| Compound | Space group | System | Method | Remark | Polycrystalline longitudinal sound velocity [km s⁻¹] | Transverse wave speed c_T in a polycrystalline solid [km s⁻¹] | Elastic Debye temperature θ_D [K] |
|---|---|---|---|---|---|---|---|
| orthorhombic cadmium hafnium zirconium nitride (Cd2HfZrN4) | #74 | Imma configuration, 62% heteroatomic pairs | DFT (PBEsol) | - | 5.839 | 3.035 | 436.7 |
| MnGe2 | I4/mmm | - | DFT (PBEsol) | - | 5.741 | 3.326 | 462.4 |
| cubic MgNi2Al intermetallic | #225 | - | HSE06 hybrid DFT | - | 5.761 | 2.703 | 389.3 |
| cubic lead oxide (PbO) | #225 | - | PET-OMat-S (machine-learned potential) | - | 3.666 | 1.871 | 237.2 |
| cubic Ti6IrNi intermetallic | #200 | - | SevenNet-l3i5 (machine-learned potential) | - | 5.322 | 2.310 | 311.5 |
| cubic manganese copper telluride (Mn4CuTe8) | #216 | - | PET-OMat-S (machine-learned potential) | - | 2.870 | 1.505 | 168.1 |
| monoclinic TiCrPd4 intermetallic | #12 | - | DFT (PBEsol) | not the ground state | 5.175 | 2.619 | 360.0 |
| cubic NbCo4Pt intermetallic | #216 | - | MACE-MPA-0 (machine-learned potential) | - | 5.395 | 2.765 | 396.5 |
| cubic Fe7Cu intermetallic | #225 | - | SevenNet-l3i5 (machine-learned potential) | - | 4.353 | 2.056 | 301.4 |
| orthorhombic Cu2InSn intermetallic | #38 | - | DFT (PBEsol) | - | 3.980 | 2.015 | 259.3 |
| cubic neodymium copper oxide (NdCuO3) | #221 | - | SevenNet-0 (machine-learned potential) | - | 6.304 | 3.305 | 490.8 |
| cubic Ru3Ga intermetallic | #221 | - | SevenNet-0 (machine-learned potential) | - | 5.004 | 1.253 | 176.9 |
| LaMnTiPb2 | I-4m2 | - | r2SCAN meta-GGA | not the ground state; doubtful | 3.176 | 1.403 | 160.0 |
| DyCuPb | F-43m | - | MACE-MPA-0 (machine-learned potential) | - | 3.535 | 2.003 | 231.1 |
| cubic MgTiNi4 intermetallic | #216 | constrained to the MgZrNi4 lattice | SevenNet-l3i5 (machine-learned potential) | - | 5.348 | 2.753 | 385.2 |
| HfPdMn | I4mm | - | DFT (PBEsol) | not the ground state | 4.343 | 2.187 | 289.3 |